Formula  Symmetry  Case  Method  Result
Si2CN4  Aea2, no. 41  Si-site Ir  r²SCAN  Bader charge on Ir for defect charge state q = -4 0.56 e
sellaite (MgF2)  -  Mg-site Ir  r²SCAN  Bader charge on Ir for defect charge state q = +2 2.20 e; Bader charge on Ir for defect charge state q = +1 1.77 e; Bader charge on Ir for defect charge state q = 0 1.27 e; Bader charge on Ir for defect charge state q = -1 0.70 e; Bader charge on Ir for defect charge state q = -2 -0.07 e; Bader charge on Ir for defect charge state q = -3 -0.75 e